Computed values

GaN [P63mc], I1 stacking fault on (0001), under 2% tensile biaxial strain in the plane | LDA on r2SCAN geometries (remark: not checked against measurements) | fault energy per unit area 22.6 mJ/m²
ZnSe [F-43m], antiphase boundary on (110), after sliding sideways from the ideal structure, with 10×10²⁰ free holes per cm³ | DFT-r2SCAN (remark: not checked against measurements) | fault energy per unit area 1624 mJ/m²
hexagonal vanadium disilicide (VSi2) [P6_222], (0001) SF, with a shift of 1/6[2-1-10] | DFT-r2SCAN (remark: this method missed its lab check) | fault energy per unit area 341 mJ/m²
cubic cadmium monosulfide (CdS) [F-43m], four-layer ABAB-stacked (hexagonal) inclusion on (111), both faces together | PBEsol on r2SCAN geometries (remark: not checked against measurements) | fault energy per unit area -13.7 mJ/m²